| formula | symmetry | case | functional | remark | result |
|---|---|---|---|---|---|
| monoclinic ferrous thiocyanate | C2/m, no. 12 | compare: mixture | PBEsol against the same mixture relaxed again | - | PBEsol decomposition energy ΔE_decomp (compound minus competing-phase mixture) 439 meV atom⁻¹ |
| ZrFe2Co6Al3 | Immm | (132) surface | r2SCAN | - | workfunction 4.46 eV |
| orthorhombic V₂(CN₂)N₂ | Cmc2₁, no. 36 | - | r2SCAN | - | ρ 2.46 g/cc; ΔE vs. competing phases 244 meV atom⁻¹; cohesive energy 5.69 eV per atom; density of states at the Fermi energy 0.35 per eV per atom |
| hexagonal BaZnTi₂N₄ | P6₃22, no. 182 | - | r2SCAN | - | ρ 4.36 g/cc; ΔE vs. competing phases 16 meV atom⁻¹; cohesive energy 5.28 eV per atom |
| tetragonal LaNbO₃ | P4/mbm, no. 127 | - | r2SCAN | - | volume per atom 13.3 Å^3/atom |
| NaLi3Mo2Tc2O12 | Pn-3 | - | r2SCAN+U | - | maximum local magnetic moment 1.41 Bohr magnetons; magnetisation μ0M 0.00 T; energy of the lowest non-ferromagnetic order relative to the ferromagnetic state -159 meV per magnetic atom |
| monoclinic SiNH | P2₁/c, no. 14 | no spin | r2SCAN+rVV10 | - | ρ 2.05 g/cc; cohesive energy 4.68 eV per atom |
| tetragonal Sr₈Ni₄O₁₅ | P-4m2, no. 115 | - | r2SCAN | the magnetic order is undecided | net magnetic moment μ 0.00 μB per atom |